Simulation summary

Compound & Symmetry & Method & Remark & Result \\
\hline
Sb2OSe2 & C2/m & HSE06+D3(BJ) & without LO-TO splitting & top zone-centre optical mode 612 cm⁻¹ \\
ordered Mg0.25Cd0.75Se0.25Te0.75 & Pmm2 & r²SCAN & - & average volume per atom 33.0 Å^3/atom \\
BiS2 & P-1 & GGA-PBEsol & doubtful & ε_s 35.9 \\
ordered Ga0.5Al0.5As0.5Sb0.5 & R3m & GGA-PBEsol & - & minimum optical phonon frequency ω_min at the Γ point (imaginary modes negative) 50.17 cm⁻¹ \\